Relaxed structures from a DFT study of interstitial H in amorphous Sn-Zn oxide (Sn:Zn = 1:1)

They can include metastable forms and reference structures, such as a clean host or a free molecule. Learned potentials proposed many of the starting structures, and made any amorphous part.

A periodic cell (HO93Sn31Zn31, charge +1), relaxed in r2SCAN:
156
Lattice="12.3863 0 0 0 12.3863 0 0 0 12.3863" pbc="T T T"
O 6.817 1.196 0.224
O 1.637 11.345 0.39
Zn 0.224 0.319 0.527
Zn 3.11 1.03 0.561
O 1.818 4.957 0.599
Sn 7.944 7.623 0.604
O 8.827 5.796 0.743
Zn 1.816 7.131 0.75
O 8.355 9.728 0.713
Zn 7.484 4.373 0.938
O 5.979 8.574 0.876
O 9.175 0.03 1.024
O 6.149 5.852 1.081
Sn 0.787 3.267 1.288
Zn 3.557 4.105 1.321
O 10.753 8.192 1.321
Sn 10.197 10.255 1.371
O 11.207 4.866 1.75
O 12.093 1.691 1.83
Sn 4.675 7.244 1.806
Sn 3.01 10.478 1.806
O 2.762 2.443 1.904
O 3.914 12.219 1.927
O 2.969 8.435 1.966
O 6.839 11.538 2.023
O 11.695 11.476 2.013
Sn 7.797 1.281 2.074
O 8.243 3.218 2.213
H 0.113 11.029 2.409
O 3.786 5.555 2.543
O 0.973 6.862 2.483
Zn 6.728 9.568 2.489
Sn 11.377 6.757 2.744
O 7.813 7.937 2.691
Zn 9.773 4.16 2.916
Zn 11.023 0.775 3.179
O 6.106 1.561 3.17
O 1.561 10.644 3.218
O 1.181 3.835 3.313
O 4.894 10.092 3.346
O 9.614 10.1 3.289
Sn 5.285 12.117 3.409
O 9.022 0.74 3.615
Zn 1.999 5.597 3.551
Zn 1.547 8.591 3.598
O 9.642 6.036 3.714
O 5.273 7.447 3.685
Zn 2.8 2.104 3.808
O 11.997 8.435 3.929
O 10.691 2.72 3.984
Zn 8.384 11.32 4.088
Zn 4.83 5.537 4.274
O 3.747 0.341 4.626
O 4.189 3.336 4.633
O 12.066 5.589 4.555
Sn 8.023 7.13 4.57
Zn 1.214 11.937 4.619
Sn 12.319 3.494 4.842
O 6.685 11.663 4.832
O 11.531 11.762 4.826
O 1.092 1.62 4.913
Zn 9.046 2.198 4.937
Zn 5.89 2.431 4.925
Sn 10.825 9.68 4.897
O 2.862 8.508 4.954
O 6.586 5.731 5.069
Sn 4.84 8.863 5.062
O 3.014 5.653 5.263
O 6.937 8.675 5.441
O 7.551 3.169 5.481
O 9.839 8.021 5.519
Sn 10.721 6.12 5.942
O 9.249 10.721 5.879
O 10.807 3.984 6.294
O 8.788 5.998 6.288
Sn 3.461 3.976 6.396
Zn 2.647 7.234 6.414
O 4.587 10.394 6.424
Zn 7.312 0.103 6.486
O 1.119 3.595 6.591
O 1.798 11.934 6.577
Sn 3.994 12.369 6.603
O 5.696 1.135 6.666
O 9.177 1.08 6.664
Sn 7.293 4.746 6.736
Sn 10.643 11.977 6.724
Zn 7.879 9.602 6.832
O 11.634 10.049 6.867
O 3.224 1.961 7
O 4.491 7.819 7.004
O 11.676 1.283 7.141
Sn 1.273 1.509 7.058
O 5.401 4.065 7.181
O 12.135 6.388 7.341
Sn 10.245 2.691 7.744
O 1.996 8.799 7.675
Zn 1.009 10.514 7.761
O 2.783 5.125 7.862
O 7.463 11.267 7.99
O 8.466 3.695 8.067
Zn 5.713 2.354 8.175
Sn 3.912 9.511 8.196
Sn 0.768 4.866 8.322
O 7.115 6.066 8.403
Zn 5.34 6.816 8.416
Zn 10.317 9.498 8.453
O 3.795 11.634 8.514
O 8.502 8.712 8.619
Zn 0.593 7.857 8.701
O 10.31 11.479 8.667
O 11.735 3.464 8.933
Zn 8.535 0.171 9.102
O 1.42 1.208 9.074
O 5.58 8.78 9.249
Zn 7.117 10.068 9.431
O 9.62 1.831 9.454
O 4.36 2.504 9.545
Zn 3.481 4.225 9.571
O 1.122 6.321 9.642
O 11.406 8.465 9.586
Zn 3.265 0.786 9.72
O 6.93 1.916 9.726
Sn 8.333 6.968 9.73
O 0.843 10.782 9.737
O 4.636 5.707 9.804
O 1.642 3.831 9.972
Sn 8.361 3.37 10.102
O 3.264 9.095 10.081
O 9.295 5.233 10.278
Zn 11.425 11.4 10.305
Sn 0.381 2.303 10.466
O 8.669 11.997 10.904
O 6.785 7.164 11.142
O 11.61 0.742 11.197
Sn 1.92 10.05 11.242
O 6.337 10.401 11.158
Sn 5.537 2.186 11.254
Zn 0.997 5.327 11.266
O 9.24 7.876 11.321
Sn 4.996 8.848 11.324
O 4.225 0.683 11.427
O 6.853 4.027 11.362
Sn 5.43 5.558 11.567
Sn 11.291 8.224 11.584
Zn 9.768 1.11 11.74
O 11.668 6.291 11.773
O 9.319 3.066 11.9
O 12.016 3.652 11.864
O 11.036 10.229 11.899
O 0.959 8.445 11.966
O 1.488 1.865 12.126
O 4.475 3.781 12.079
Sn 10.369 4.849 12.164
O 4.071 7.078 12.176
O 3.718 10.038 12.333
Sn 7.465 11.513 12.383

A periodic cell (HO93Sn31Zn31, charge +1), relaxed in HSE06:
156
Lattice="12.3863 0 0 0 12.3863 0 0 0 12.3863" pbc="T T T"
Sn 7.491 11.529 0.018
O 6.784 1.209 0.223
O 1.61 11.311 0.395
Zn 0.222 0.318 0.518
Zn 3.13 1.044 0.571
O 1.798 4.958 0.607
Sn 7.93 7.622 0.596
O 8.824 5.811 0.716
O 8.385 9.734 0.726
Zn 1.787 7.143 0.789
Zn 7.486 4.388 0.91
O 5.99 8.577 0.866
O 9.132 0.121 1.021
O 6.151 5.877 1.065
Sn 0.796 3.257 1.283
Zn 3.551 4.117 1.3
O 10.801 8.159 1.331
Sn 10.232 10.159 1.397
O 11.191 4.894 1.742
O 12.109 1.688 1.828
Sn 4.68 7.259 1.794
Sn 2.979 10.482 1.801
O 2.755 2.458 1.905
O 3.899 12.201 1.943
O 2.975 8.445 1.959
O 6.837 11.533 2.015
O 11.658 11.468 2.005
Sn 7.774 1.312 2.063
O 8.222 3.236 2.202
H 0.077 11.043 2.407
O 3.8 5.57 2.525
O 0.975 6.862 2.528
Zn 6.725 9.565 2.483
O 7.813 7.929 2.681
Sn 11.385 6.741 2.775
Zn 9.761 4.173 2.906
Zn 10.975 0.799 3.13
O 6.098 1.543 3.167
O 1.549 10.644 3.217
O 1.15 3.838 3.304
O 9.626 10.083 3.303
O 4.907 10.09 3.36
Sn 5.293 12.101 3.404
Zn 2.025 5.57 3.545
O 9.002 0.765 3.602
Zn 1.542 8.603 3.621
O 9.636 6.056 3.698
O 5.267 7.463 3.672
Zn 2.805 2.091 3.811
O 11.985 8.433 3.946
O 10.682 2.736 3.978
Zn 8.413 11.346 4.082
Zn 4.84 5.558 4.266
O 3.771 0.335 4.626
O 4.183 3.324 4.637
O 12.031 5.57 4.565
Sn 8.03 7.126 4.559
Zn 1.171 11.931 4.629
Sn 12.309 3.483 4.84
O 6.697 11.659 4.815
O 11.511 11.737 4.84
O 1.081 1.621 4.913
Zn 5.887 2.416 4.926
Sn 10.815 9.664 4.921
Zn 9.048 2.196 4.954
O 2.885 8.499 4.954
O 6.6 5.737 5.061
Sn 4.851 8.872 5.06
O 3.036 5.638 5.269
O 6.939 8.656 5.439
O 7.543 3.167 5.485
O 9.843 8.001 5.534
O 9.252 10.71 5.889
Sn 10.714 6.097 5.959
O 10.8 3.956 6.296
O 8.791 5.973 6.259
Sn 3.477 3.962 6.393
Zn 2.685 7.235 6.412
O 4.58 10.393 6.423
Zn 7.286 0.062 6.496
O 1.097 3.582 6.584
O 1.793 11.944 6.578
Sn 3.982 12.366 6.593
O 5.683 1.114 6.677
O 9.185 1.071 6.673
Sn 7.298 4.744 6.727
Sn 10.638 11.968 6.726
Zn 7.884 9.578 6.839
O 11.632 10.046 6.87
O 3.211 1.957 6.983
O 4.505 7.84 7.021
O 11.676 1.264 7.146
Sn 1.264 1.512 7.054
O 5.41 4.065 7.164
O 12.117 6.347 7.348
Sn 10.25 2.678 7.75
O 2.008 8.808 7.688
Zn 1.012 10.517 7.775
O 2.773 5.078 7.853
O 7.478 11.25 8.004
O 8.476 3.7 8.06
Zn 5.718 2.356 8.17
Sn 3.915 9.52 8.198
Sn 0.767 4.837 8.317
O 7.139 6.081 8.386
Zn 5.365 6.836 8.434
Zn 10.323 9.49 8.454
O 3.786 11.634 8.494
O 8.51 8.696 8.637
Zn 0.6 7.83 8.696
O 10.324 11.472 8.666
O 11.744 3.444 8.931
Zn 8.565 0.16 9.107
O 1.417 1.228 9.067
O 5.572 8.805 9.274
O 9.607 1.847 9.453
O 4.368 2.515 9.54
Zn 7.129 10.069 9.461
Zn 3.481 4.231 9.572
O 1.128 6.291 9.618
O 11.429 8.475 9.588
Zn 3.27 0.8 9.705
O 6.929 1.951 9.733
Sn 8.336 6.963 9.74
O 4.643 5.712 9.805
O 0.849 10.787 9.759
O 1.637 3.823 9.979
Sn 8.36 3.392 10.09
O 3.272 9.134 10.085
O 9.299 5.245 10.264
Zn 11.428 11.398 10.323
Sn 0.385 2.302 10.472
O 8.671 11.995 10.913
O 6.806 7.162 11.136
O 11.606 0.754 11.192
Sn 5.54 2.204 11.244
Sn 1.909 10.032 11.248
O 6.355 10.407 11.195
O 6.857 4.054 11.34
Zn 0.983 5.311 11.258
O 9.245 7.876 11.328
Sn 4.989 8.884 11.334
O 4.219 0.723 11.422
Sn 5.442 5.58 11.557
Sn 11.293 8.209 11.568
Zn 9.76 1.136 11.74
O 11.658 6.284 11.74
O 9.318 3.101 11.879
O 12.011 3.644 11.877
O 11.039 10.197 11.919
O 0.958 8.424 11.952
O 1.483 1.862 12.131
O 4.504 3.801 12.077
Sn 10.369 4.858 12.164
O 4.106 7.109 12.162
O 3.701 10.047 12.339

A periodic cell (HO93Sn31Zn31, charge +1), relaxed in r2SCAN:
156
Lattice="12.3863 0 0 0 12.3863 0 0 0 12.3863" pbc="T T T"
Zn 10.245 1.522 0.038
O 6.832 1.157 0.161
O 1.675 11.378 0.386
Zn 0.257 0.284 0.471
Zn 3.076 1.003 0.56
O 1.797 4.935 0.575
Sn 7.936 7.618 0.603
Zn 1.814 7.146 0.746
O 8.36 9.717 0.74
O 8.829 5.808 0.758
O 9.179 0.063 0.905
Zn 7.507 4.353 0.923
O 5.981 8.536 0.885
O 6.153 5.816 1.077
Sn 0.688 3.293 1.241
Zn 3.505 4.05 1.302
O 10.778 8.186 1.318
Sn 10.22 10.228 1.373
O 11.729 1.763 1.556
O 11.213 4.851 1.711
Sn 4.675 7.205 1.803
Sn 3.026 10.448 1.823
O 2.677 2.394 1.904
O 3.927 12.196 1.919
Sn 7.751 1.242 2.045
O 2.973 8.401 1.996
O 11.717 11.509 2.001
O 6.872 11.555 2.007
O 8.251 3.171 2.191
H 0.127 11.051 2.411
O 3.782 5.506 2.525
O 0.972 6.833 2.471
Zn 6.742 9.567 2.462
Sn 11.38 6.744 2.746
O 7.825 7.934 2.7
Zn 9.78 4.131 2.887
O 6.075 1.562 3.145
Zn 11.004 0.749 3.17
O 1.093 3.817 3.244
O 1.555 10.63 3.206
O 4.911 10.077 3.333
O 9.643 10.113 3.284
Sn 5.292 12.102 3.404
Zn 1.994 5.551 3.523
O 9.006 0.714 3.564
Zn 1.558 8.558 3.605
O 9.648 6.001 3.698
O 5.267 7.422 3.682
Zn 2.821 2.052 3.798
O 12.009 8.425 3.923
O 10.706 2.673 3.96
Zn 8.385 11.3 4.099
Zn 4.832 5.516 4.26
O 12.073 5.576 4.549
O 3.741 0.314 4.615
O 4.183 3.311 4.613
Sn 8.025 7.121 4.571
Zn 1.219 11.9 4.629
Sn 12.309 3.48 4.836
O 6.688 11.675 4.825
O 11.534 11.762 4.804
O 1.093 1.61 4.877
Zn 9.032 2.172 4.897
Zn 5.898 2.425 4.913
Sn 10.834 9.663 4.903
O 2.873 8.506 4.96
O 6.582 5.726 5.071
Sn 4.855 8.847 5.059
O 3.007 5.633 5.239
O 6.943 8.672 5.445
O 7.56 3.171 5.456
O 9.851 7.992 5.48
Sn 10.721 6.106 5.931
O 9.255 10.697 5.873
O 10.791 3.971 6.265
O 8.79 5.986 6.284
Sn 3.47 3.961 6.378
Zn 2.669 7.223 6.414
O 4.6 10.391 6.413
Zn 7.308 0.087 6.511
O 5.696 1.138 6.643
O 9.181 1.084 6.63
O 1.12 3.588 6.564
O 1.795 11.926 6.572
Sn 4.001 12.362 6.594
Sn 7.292 4.738 6.734
Sn 10.639 11.976 6.7
Zn 7.814 9.626 6.876
O 11.646 10.049 6.851
Sn 1.27 1.5 7.034
O 3.219 1.952 6.983
O 4.506 7.815 7.006
O 11.675 1.289 7.104
O 5.406 4.037 7.164
O 12.134 6.382 7.327
Sn 10.23 2.681 7.72
O 2.017 8.813 7.675
O 2.79 5.119 7.838
Zn 1.009 10.517 7.789
O 7.456 11.26 7.984
O 8.447 3.672 8.072
Zn 5.754 2.333 8.167
Sn 3.952 9.516 8.199
Sn 0.775 4.865 8.296
O 7.118 6.056 8.395
Zn 5.364 6.843 8.439
Zn 10.303 9.514 8.452
O 3.796 11.64 8.501
O 8.517 8.694 8.614
O 10.332 11.497 8.638
Zn 0.605 7.866 8.681
O 11.74 3.463 8.89
O 1.418 1.209 9.052
Zn 8.583 0.197 9.187
O 5.617 8.791 9.263
O 9.651 1.837 9.455
O 4.387 2.497 9.522
Zn 3.498 4.215 9.538
O 1.135 6.323 9.611
O 11.424 8.486 9.57
Zn 7.253 10.154 9.59
Zn 3.261 0.785 9.695
O 6.959 1.854 9.732
Sn 8.331 6.969 9.718
O 4.643 5.699 9.802
O 0.812 10.819 9.757
O 1.654 3.825 9.945
Sn 8.387 3.325 10.12
O 3.263 9.114 10.07
O 9.295 5.225 10.266
Zn 11.348 11.436 10.322
Sn 0.37 2.309 10.421
O 8.527 11.399 10.664
O 6.8 7.133 11.146
O 11.579 0.774 11.185
Sn 5.532 2.161 11.238
Zn 1.029 5.337 11.234
Sn 1.914 10.066 11.232
O 6.173 10.435 11.241
O 6.855 3.989 11.341
O 9.257 7.858 11.324
Sn 4.974 8.832 11.32
O 4.178 0.696 11.418
Sn 5.435 5.531 11.565
Sn 11.305 8.245 11.562
O 11.978 3.679 11.79
O 11.71 6.322 11.759
O 11.069 10.244 11.919
O 9.319 3.154 11.963
O 0.964 8.463 11.966
O 1.434 1.881 12.133
O 4.483 3.751 12.087
Sn 10.365 4.934 12.125
O 4.068 7.051 12.174
Sn 7.488 11.49 12.327
O 3.661 9.962 12.36

A periodic cell (HO93Sn31Zn31, charge +1), relaxed in HSE06:
156
Lattice="12.3863 0 0 0 12.3863 0 0 0 12.3863" pbc="T T T"
Zn 10.245 1.549 0.02
O 6.789 1.164 0.167
O 1.65 11.347 0.395
Zn 0.255 0.285 0.467
Zn 3.097 1.018 0.57
O 1.776 4.941 0.584
Sn 7.931 7.623 0.594
O 8.821 5.824 0.732
O 8.387 9.722 0.75
Zn 1.782 7.157 0.786
O 9.136 0.145 0.896
Zn 7.505 4.368 0.904
O 5.993 8.534 0.878
O 6.143 5.827 1.065
Sn 0.697 3.285 1.238
Zn 3.502 4.066 1.279
O 10.815 8.153 1.326
Sn 10.249 10.144 1.4
O 11.742 1.766 1.552
O 11.199 4.881 1.704
Sn 4.68 7.217 1.791
Sn 3.002 10.453 1.82
O 2.671 2.413 1.905
O 3.915 12.181 1.933
Sn 7.735 1.263 2.033
O 2.977 8.41 1.986
O 11.684 11.495 1.996
O 6.876 11.553 2.002
O 8.237 3.182 2.176
H 0.096 11.057 2.407
O 3.789 5.523 2.509
O 0.97 6.836 2.516
Zn 6.738 9.563 2.455
O 7.825 7.925 2.692
Sn 11.384 6.731 2.775
Zn 9.771 4.141 2.877
Zn 10.971 0.763 3.142
O 6.074 1.543 3.145
O 1.06 3.819 3.237
O 1.55 10.629 3.208
O 4.92 10.076 3.342
O 9.652 10.094 3.296
Sn 5.301 12.088 3.398
Zn 2.015 5.525 3.517
O 8.99 0.734 3.552
Zn 1.553 8.572 3.624
O 9.64 6.019 3.681
O 5.259 7.435 3.669
Zn 2.826 2.04 3.801
O 11.995 8.429 3.934
O 10.697 2.687 3.957
Zn 8.412 11.323 4.095
Zn 4.839 5.535 4.253
O 3.765 0.31 4.613
O 4.181 3.303 4.616
O 12.039 5.559 4.56
Sn 8.032 7.116 4.561
Zn 1.179 11.896 4.639
Sn 12.299 3.471 4.835
O 6.697 11.665 4.81
O 11.513 11.747 4.815
O 1.082 1.612 4.876
Zn 9.033 2.168 4.912
Zn 5.896 2.41 4.915
Sn 10.823 9.649 4.924
O 2.895 8.497 4.958
O 6.598 5.728 5.059
Sn 4.865 8.855 5.056
O 3.026 5.618 5.247
O 6.942 8.652 5.443
O 7.552 3.167 5.465
O 9.856 7.973 5.494
Sn 10.714 6.085 5.948
O 9.258 10.688 5.881
O 10.786 3.947 6.27
O 8.792 5.964 6.256
Sn 3.486 3.947 6.374
Zn 2.705 7.224 6.41
O 4.591 10.389 6.411
Zn 7.284 0.048 6.515
O 9.191 1.075 6.639
O 1.1 3.575 6.557
O 1.791 11.939 6.571
Sn 3.989 12.357 6.583
O 5.683 1.115 6.653
Sn 7.298 4.736 6.725
Sn 10.634 11.968 6.705
Zn 7.822 9.599 6.884
O 11.644 10.051 6.851
Sn 1.262 1.505 7.03
O 3.207 1.948 6.963
O 4.517 7.834 7.022
O 11.676 1.27 7.112
O 5.415 4.037 7.148
O 12.116 6.341 7.336
Sn 10.236 2.669 7.726
O 2.026 8.822 7.688
O 2.781 5.069 7.831
Zn 1.015 10.521 7.8
O 7.471 11.242 7.992
O 8.459 3.68 8.067
Zn 5.759 2.334 8.161
Sn 3.952 9.522 8.2
Sn 0.776 4.836 8.292
O 7.14 6.071 8.378
Zn 5.387 6.861 8.457
Zn 10.309 9.507 8.456
O 3.788 11.638 8.48
O 8.528 8.675 8.63
O 10.345 11.492 8.64
Zn 0.611 7.838 8.677
O 11.752 3.443 8.889
O 1.419 1.23 9.044
Zn 8.608 0.189 9.191
O 5.605 8.812 9.286
O 9.639 1.853 9.453
O 4.395 2.504 9.515
Zn 3.499 4.22 9.542
O 1.143 6.293 9.589
O 11.451 8.506 9.576
Zn 7.255 10.163 9.612
Zn 3.27 0.796 9.679
O 6.959 1.888 9.739
Sn 8.335 6.964 9.727
O 4.655 5.7 9.803
O 0.825 10.825 9.779
O 1.651 3.819 9.955
Sn 8.386 3.345 10.109
O 3.27 9.154 10.076
O 9.298 5.236 10.256
Zn 11.362 11.432 10.335
Sn 0.379 2.31 10.428
O 8.518 11.412 10.68
O 6.824 7.128 11.143
O 11.585 0.785 11.178
Sn 5.535 2.179 11.228
Zn 1.009 5.322 11.227
Sn 1.905 10.051 11.242
O 6.859 4.01 11.325
O 9.264 7.859 11.328
Sn 4.964 8.863 11.328
O 6.191 10.434 11.278
O 4.173 0.734 11.412
Sn 11.304 8.236 11.549
Sn 5.449 5.55 11.557
O 11.694 6.318 11.723
O 11.976 3.674 11.803
O 9.322 3.184 11.941
O 11.065 10.217 11.938
O 0.96 8.447 11.956
O 1.431 1.88 12.14
O 4.504 3.771 12.077
Sn 10.363 4.944 12.127
O 4.105 7.081 12.158
Sn 7.504 11.506 12.346
O 3.648 9.972 12.366

A periodic cell (HO93Sn31Zn31, charge +1), relaxed in r2SCAN:
156
Lattice="12.3863 0 0 0 12.3863 0 0 0 12.3863" pbc="T T T"
Zn 10.283 1.601 0.029
O 6.652 1.171 0.189
O 1.699 11.429 0.401
Zn 0.138 0.178 0.56
Zn 2.94 0.905 0.598
O 1.825 4.947 0.561
Sn 8.002 7.675 0.594
O 8.838 5.848 0.737
O 9.045 0.296 0.822
Zn 1.824 7.135 0.767
O 8.441 9.766 0.754
Zn 7.525 4.405 0.92
O 6.026 8.562 0.862
O 6.128 5.798 1.074
Sn 0.732 3.288 1.212
Zn 3.535 4.045 1.309
O 10.793 8.145 1.319
Sn 10.337 10.172 1.444
O 11.739 1.838 1.517
O 11.212 4.877 1.707
Sn 4.706 7.205 1.796
O 2.696 2.385 1.889
Sn 3.042 10.426 1.871
O 3.978 12.174 1.862
Sn 7.71 1.313 2.035
O 3.007 8.372 1.982
O 6.893 11.556 2.013
O 11.533 11.625 1.972
O 8.225 3.23 2.207
O 3.796 5.505 2.523
O 0.991 6.833 2.493
Zn 6.773 9.574 2.477
O 7.83 7.925 2.69
Sn 11.4 6.73 2.768
Zn 9.795 4.13 2.883
Zn 10.925 0.731 3.075
O 6.048 1.58 3.142
O 1.11 3.811 3.23
O 9.611 10.036 3.321
O 4.927 10.068 3.326
O 1.73 10.557 3.339
Sn 5.311 12.1 3.384
Zn 2.013 5.544 3.531
O 8.953 0.734 3.556
Zn 1.565 8.556 3.645
O 9.65 5.996 3.711
O 5.31 7.415 3.669
Zn 2.829 2.039 3.787
O 10.698 2.651 3.937
O 12.01 8.404 3.946
Zn 8.4 11.306 4.086
Zn 4.838 5.511 4.257
O 12.073 5.553 4.546
O 3.774 0.334 4.586
O 4.186 3.289 4.618
Sn 8.027 7.115 4.575
Zn 1.125 11.883 4.559
Sn 12.308 3.456 4.806
O 6.691 11.669 4.819
O 11.511 11.721 4.835
O 1.091 1.589 4.853
Zn 9.033 2.169 4.901
Zn 5.893 2.399 4.932
Sn 10.828 9.647 4.919
O 2.914 8.4 4.97
O 6.574 5.72 5.087
Sn 4.866 8.833 5.051
O 3.03 5.603 5.242
O 7.55 3.152 5.476
O 9.846 7.975 5.505
O 6.941 8.662 5.454
Sn 10.712 6.082 5.925
O 9.241 10.691 5.893
O 10.791 3.946 6.247
O 8.783 5.965 6.285
Sn 3.468 3.935 6.375
O 4.59 10.371 6.404
Zn 7.31 0.081 6.502
O 1.126 3.568 6.543
Zn 2.711 7.17 6.457
O 1.798 11.912 6.547
O 9.177 1.076 6.639
Sn 3.989 12.337 6.553
O 5.682 1.115 6.653
Sn 7.283 4.724 6.742
Sn 10.632 11.96 6.708
Zn 7.819 9.623 6.886
O 11.638 10.02 6.878
Sn 1.258 1.478 6.994
O 3.215 1.928 7.008
O 11.668 1.278 7.088
O 4.527 7.816 7.056
O 5.398 4.009 7.197
O 12.128 6.358 7.321
Sn 10.232 2.666 7.713
O 2.029 8.808 7.682
O 2.791 5.11 7.828
Zn 1.009 10.505 7.776
O 7.456 11.275 7.991
O 8.463 3.677 8.07
Zn 5.733 2.303 8.18
Sn 3.952 9.512 8.206
Sn 0.772 4.842 8.281
O 7.126 6.046 8.409
Zn 5.389 6.846 8.463
Zn 10.308 9.505 8.452
O 3.818 11.635 8.482
O 8.522 8.697 8.605
Zn 0.606 7.842 8.653
O 10.348 11.498 8.655
O 11.736 3.451 8.883
O 1.377 1.191 9.021
Zn 8.627 0.175 9.191
O 5.648 8.84 9.311
O 9.645 1.839 9.464
Zn 3.495 4.21 9.54
Zn 3.209 0.785 9.562
O 4.352 2.436 9.581
O 1.149 6.305 9.591
O 11.448 8.484 9.556
Zn 7.197 10.202 9.599
O 6.951 1.894 9.737
Sn 8.35 6.986 9.71
O 4.651 5.679 9.794
O 0.84 10.828 9.758
O 1.659 3.8 9.916
Sn 8.407 3.359 10.108
O 3.284 9.157 10.09
O 9.322 5.253 10.25
Zn 11.38 11.43 10.331
Sn 0.369 2.294 10.421
O 8.498 11.353 10.654
O 6.833 7.147 11.146
O 11.588 0.772 11.194
Sn 5.565 2.229 11.241
Zn 1.046 5.328 11.216
O 6.863 4.024 11.328
O 9.284 7.89 11.308
Sn 4.99 8.881 11.347
Sn 1.903 10.075 11.256
O 6.053 10.624 11.288
O 4.168 0.562 11.374
Sn 11.332 8.249 11.543
H 4.637 12.097 11.517
Sn 5.45 5.566 11.556
O 11.737 6.331 11.74
O 11.999 3.697 11.77
O 11.118 10.228 11.921
O 9.315 3.21 11.959
O 0.988 8.457 11.978
O 1.482 1.892 12.091
O 4.472 3.752 12.062
Sn 10.386 4.962 12.123
O 4.104 7.084 12.156
O 3.658 10 12.378
Sn 7.533 11.513 12.355

A periodic cell (HO93Sn31Zn31, charge +1), relaxed in HSE06:
156
Lattice="12.3863 0 0 0 12.3863 0 0 0 12.3863" pbc="T T T"
Zn 10.276 1.618 0.005
O 3.644 10.002 0.006
O 6.629 1.185 0.191
O 1.692 11.419 0.41
Zn 0.131 0.176 0.554
Zn 2.947 0.904 0.602
O 1.807 4.947 0.569
Sn 8 7.684 0.586
O 8.832 5.865 0.712
O 9.013 0.342 0.811
Zn 1.795 7.152 0.804
O 6.037 8.556 0.849
O 8.456 9.773 0.759
Zn 7.524 4.422 0.904
O 6.117 5.806 1.063
Sn 0.739 3.282 1.204
Zn 3.53 4.05 1.291
O 10.826 8.145 1.333
O 11.738 1.853 1.499
Sn 10.346 10.147 1.458
O 11.195 4.911 1.698
Sn 4.711 7.208 1.784
O 2.685 2.393 1.888
Sn 3.034 10.424 1.878
O 3.967 12.16 1.882
Sn 7.691 1.333 2.025
O 3.019 8.373 1.976
O 6.89 11.556 2.003
O 11.49 11.64 1.954
O 8.216 3.237 2.188
O 3.804 5.514 2.51
O 0.986 6.837 2.532
Zn 6.763 9.567 2.468
O 7.827 7.92 2.682
Sn 11.398 6.731 2.786
Zn 9.788 4.145 2.871
Zn 10.889 0.767 3.025
O 6.047 1.563 3.143
O 1.079 3.811 3.221
O 9.624 10.028 3.331
O 4.932 10.069 3.334
O 1.727 10.55 3.337
Sn 5.319 12.089 3.383
O 8.937 0.755 3.538
Zn 2.028 5.518 3.52
O 9.643 6.02 3.689
O 5.302 7.43 3.655
Zn 1.561 8.56 3.67
Zn 2.829 2.025 3.788
O 10.69 2.667 3.932
O 11.999 8.396 3.972
Zn 8.431 11.328 4.087
Zn 4.844 5.533 4.251
O 3.791 0.321 4.589
O 4.176 3.273 4.623
O 12.039 5.533 4.552
Sn 8.034 7.11 4.563
Zn 1.101 11.866 4.573
Sn 12.299 3.448 4.804
O 6.703 11.662 4.801
O 1.077 1.589 4.854
Zn 9.035 2.165 4.914
Zn 5.888 2.387 4.935
Sn 10.817 9.632 4.939
O 11.503 11.685 4.859
O 2.936 8.396 4.974
Sn 4.876 8.841 5.048
O 6.589 5.723 5.076
O 3.046 5.588 5.246
O 7.543 3.147 5.481
O 9.846 7.956 5.516
O 6.939 8.641 5.452
Sn 10.71 6.064 5.937
O 9.246 10.679 5.902
O 8.789 5.936 6.25
O 10.79 3.919 6.251
Sn 3.478 3.921 6.371
O 4.582 10.366 6.405
Zn 7.288 0.044 6.507
O 1.109 3.556 6.536
Zn 2.746 7.167 6.455
Sn 3.979 12.33 6.547
O 9.19 1.065 6.644
O 1.798 11.92 6.551
O 5.671 1.093 6.663
Sn 7.29 4.721 6.731
Sn 10.631 11.945 6.716
Zn 7.832 9.591 6.893
O 11.633 10.011 6.889
Sn 1.253 1.479 6.99
O 3.205 1.923 6.991
O 11.671 1.253 7.102
O 4.537 7.831 7.078
O 5.405 4.008 7.177
O 12.111 6.319 7.33
Sn 10.239 2.651 7.716
O 2.038 8.813 7.7
O 2.784 5.066 7.819
Zn 1.012 10.503 7.786
O 7.47 11.253 7.994
O 8.478 3.685 8.063
Zn 5.733 2.306 8.174
Sn 3.95 9.515 8.21
Sn 0.772 4.816 8.276
O 7.149 6.058 8.388
Zn 5.41 6.854 8.478
Zn 10.314 9.492 8.46
O 3.814 11.631 8.466
O 8.537 8.67 8.614
Zn 0.611 7.819 8.662
O 10.359 11.489 8.66
O 11.747 3.43 8.879
O 1.383 1.212 9.015
Zn 8.653 0.163 9.195
O 5.636 8.855 9.338
O 9.631 1.852 9.458
Zn 3.495 4.212 9.542
Zn 3.218 0.79 9.55
O 4.36 2.44 9.582
O 1.152 6.275 9.572
O 11.478 8.509 9.575
Zn 7.178 10.219 9.614
O 6.95 1.93 9.741
Sn 8.353 6.98 9.719
O 4.663 5.676 9.796
O 0.862 10.84 9.78
O 1.656 3.795 9.922
Sn 8.408 3.379 10.095
O 3.29 9.197 10.1
O 9.325 5.264 10.241
Zn 11.406 11.428 10.336
Sn 0.377 2.296 10.424
O 8.468 11.365 10.667
O 6.856 7.137 11.142
O 11.592 0.785 11.183
Sn 5.573 2.248 11.234
Zn 1.022 5.314 11.212
O 6.87 4.042 11.314
O 9.289 7.895 11.313
Sn 1.899 10.07 11.272
O 6.046 10.632 11.321
O 4.173 0.584 11.376
Sn 4.975 8.905 11.358
Sn 5.465 5.58 11.548
Sn 11.329 8.254 11.546
H 4.649 12.127 11.518
O 11.723 6.339 11.72
O 11.998 3.702 11.772
O 9.324 3.237 11.932
O 11.117 10.217 11.937
O 0.986 8.454 11.976
O 1.474 1.892 12.097
O 4.495 3.767 12.056
Sn 10.385 4.975 12.123
O 4.138 7.107 12.14
Sn 7.532 11.522 12.372
